formula & system & theory & remark & average energy of the lowest minority-spin Zr d-like level in the conduction band referenced to the VBM [eV] & bottom of the lowest minority-spin Zr d level in the conduction band, above the valence band edge [eV] & top of the lowest zirconium d level, minority spin, in the conduction band, above the valence band edge [eV] & fractional occupation of the lowest minority-spin Zr d level in the CB [%] & Zr weight of the lowest minority-spin Zr d level in the conduction band [%] \\
\hline
Zr-substituted GaN (P63mc, Ga-site dopant fraction 6.25%, dopant concentration 2.7×10²¹ cm⁻³) & periodic dopants in charge state q = 0, undoped lattice parameters from r2SCAN, w/o SOC & r2SCAN & not checked against measurements; dopant states pin the Fermi level, so the carrier count is an estimate & 4.25 & 4.07 & 4.33 & 0.0 & 65 \\